Computed values

[PET-OMAD-S (machine-learned potential)] dirubidium trisulfide (Rb₂S₃) (space group Cmc2₁), (100)-oriented surface, 3.7 Å film: surface formation energy = 0.26 J/m2
[PET-OMAD-S (machine-learned potential)] TiSi2-type titanium digermanide, (010)-oriented surface, 10.8 Å film: surface formation energy = 1.58 J/m2
[PBEsol] InAlSe₃ (space group R3c), (112̄0)-oriented surface, 10.0 Å film: surface formation energy = 0.39 J/m2
[PET-OMat-S (machine-learned potential)] FeCoNi (space group Imm2), (100) surface, 6.2 Å film: surface formation energy = 2.38 J/m2
[PET-OMat-S (machine-learned potential)] HfTi5N6 (space group C2/m), (100) surface, 19.4 Å film: surface formation energy = 1.39 J/m2
[r²SCAN] δ-WN (space group P-6m2), (11-20) surface, 7.2 Å film: surface formation energy = 1.93 J/m2
[SevenNet-0 (machine-learned potential)] InGaAlAs₃ (space group P3m1), (112̄0)-oriented surface, 6.2 Å film: surface formation energy = 0.48 J/m2
[PET-OMAD-S (machine-learned potential)] TiW₂ (space group Cmmm), (010)-oriented surface, 20.2 Å film: surface formation energy = 2.75 J/m2